Computed values

We ran HSE06 hybrid DFT on alpha-Zr (space group P63/mmc, hexagonal) and found that its density of states within about 0.4 eV of the Fermi energy is 0.705 states/eV per atom.

We ran DFT (PBEsol) on monoclinic Ti6CdLi2C3 (space group Cm, monoclinic) and found that its K0 is 89 GPa.

We ran HISS+SOC on orthorhombic AgPdSc4 (space group Cmmm, orthorhombic) and found that its density of states within about 0.2 eV of the Fermi energy is 0.642 states/eV per atom.

When B2 CoSi (+6.75% [001]/[110] shear strain) is calculated with DFT-LDA, the computed band gap is 0.0 eV.

When ZnN6 (space group C2) is calculated with r2SCAN meta-GGA, the average volume per atom is 14 A^3/atom.

When orthorhombic AuMg2Eu (space group Cmcm, orthorhombic) is calculated with r2SCAN meta-GGA, the formation energy is -0.5 eV per atom.

When orthorhombic PtCo2Ti (space group Cmmm, orthorhombic) is calculated with AM05, the density of states within about 0.4 eV of the Fermi energy is 0.949 states/eV per atom, the spin polarization near the Fermi level is -58.21 % and the largest on-site spin moment is 1.089 Bohr magnetons.

We ran DFT-LDA on tetragonal Ga2In2BAs5 (space group I-4m2, tetragonal) (+3% axial strain in the [110] direction) and found that its computed band gap is 0.0 eV.

We ran mBEEF on CoPdCu2In (space group P3m1) (remark: not the ground state) and found that its density of states within about 0.2 eV of the Fermi energy is 0.473 states/eV per atom, its spin polarization near the Fermi level is -24.60 % and its largest on-site spin moment is 1.933 Bohr magnetons.

We ran HSE06 hybrid DFT on tetragonal PdRuSc2 (space group P4/mmm, tetragonal) and found that its average volume per atom is 17 A^3/atom.

When tetragonal CoLaSb2 (space group P4/nmm, tetragonal) is calculated with r2SCAN meta-GGA, the lattice parameter a is 4.426 angstrom, the lattice constant c is 10.09 angstrom, the D_calc is 7.415 g/cm³ and the average nearest-neighbor distance is 2.874 angstrom.

We ran PET-OMat-S (machine-learned potential) on monoclinic Ga2Cu2Se3S (space group C2, monoclinic) and found that its transverse wave speed cT in a polycrystalline solid is 2.387 km s⁻¹ and its θD from elastic constants is 284.7 K.

We ran WC on tetragonal Zn2SeTe (space group P4/mmm, tetragonal) and found that its computed band gap is 0.0 eV. In experiments on ZnSe0.5Te0.5 (alloy, F-43m), the band gap is 2.12 eV.

We ran r2SCAN meta-GGA on rhombohedral Pb4SiGe3 (space group R3m, rhombohedral) and found that its D_calc is 7.387 g/cm³, its average nearest-neighbor distance is 2.646 angstrom, its lattice parameter a is 4.014 angstrom, its lattice constant c is 51.95 angstrom and its average of the 4 shortest interatomic distances from the Pb site is 3.069 angstrom.

We ran HISS on rhombohedral Al4NiPtRh2 (space group R-3m, rhombohedral) and found that its frequency of the lowest Γ-point optical mode (negative values denote imaginary frequencies) is 91.28 cm⁻¹.

When tetragonal Al3GaIn2As6 (space group P-4m2, tetragonal) (lattice fixed to that of In2GaAl3Sb6) is calculated with HSE06 hybrid DFT, the computed band gap is 0.0 eV.